DFT results

HSE06 predicts that C on Hf's site near the interface of monoclinic HfO2(001) on amorphous SiO2 (0.4 Å into the monoclinic HfO2 from interface 2, at a site bonded to 7 O, Fermi level at the VBM of monoclinic HfO2, against graphite and hcp Hf) (remark: one site in one model; includes a wider rearrangement of the stack; a hybrid's energy for a metal is a doubtful reference; not checked against measurements) has a formation energy (q = +2) of 5.49 eV, a formation energy (q = +1) of 6.64 eV and a formation energy (q = 0) of 7.66 eV.
RPBE//rev-vdW-DF2 predicts that the cyclopentadienyl adsorbate on Ir(100) (remark: the same calculation in rev-vdW-DF2 missed its lab check) has an energy of formation from CH4(g) and H2(g) of 4.80 eV.
HSE06 gives a Si vacancy near the Si4O5N2/Si(001) interface (2.1 Å into the Si from interface 1, at a site bonded to 4 Si, Fermi level at the VBM of Si, against Si) (remark: one site in one model; not checked against measurements) a formation energy (q = +2) of 3.50 eV, a formation energy (q = +1) of 3.35 eV, a formation energy (q = -1) of 4.55 eV and a formation energy (q = -2) of 6.00 eV.
r²SCAN+rVV10//rev-vdW-DF2 gives Pt(111) with adsorbed CHCCHCHO (remark: the same calculation in rev-vdW-DF2 missed its lab check) a reaction energy to form it from the gases CH4, H2O and H2 of 5.14 eV.
DD-PBE0 predicts that a-In-Ga-Zn-O (In:Ga:Zn = 5:1:3) containing an Cl_i defect (at a site where it rests at charge -1 as a chloride ion, with Cl bonded to In at 2.75 Å, In at 2.77 Å, In at 2.81 Å, Fermi level at the conduction band minimum, against ½Cl2) (remark: a learned potential made the glass; not checked against measurements; one site in one model; includes a lasting rearrangement of the glass) has a defect formation energy, q = -1 of -1.72 eV.
rev-vdW-DF2 gives atomic H adsorbed on Si-terminated tetragonal MoSi2(112) precovered with 3.6 (Cp) per nm² (1.65 nm² cell) (remark: this method missed its lab check on clean surfaces; the search may have missed a lower arrangement of the layer) an energy of formation from H2(g) of -0.22 eV.
HISS gives interstitial O near the interface of amorphous SiO2 on amorphous InGaZnO4 (1.8 Å into the amorphous SiO2 from interface 1, bonded to 2 Si at charge +2, bonded to 2 Si at charge -2, Fermi level at the VBM of amorphous InGaZnO4, against O2 molecules) (remark: one site in one model; not checked against measurements) a formation energy (q = 0) of 1.56 eV, a formation energy (q = -1) of 4.33 eV and a formation energy (q = -2) of 7.04 eV.
HISS gives N on O's site near the interface of SiO2 on the polar faces of GaN (5.8 Å into the amorphous SiO2 from interface 1, the Ga face, (0001), of GaN against SiO2, at a site bonded to 2 Si, Fermi level at the VBM of GaN, against N2 molecules and O2 molecules) (remark: one site in one model; not checked against measurements) a formation energy (q = +1) of 4.50 eV, a formation energy (q = 0) of 5.32 eV and a formation energy (q = -1) of 8.50 eV.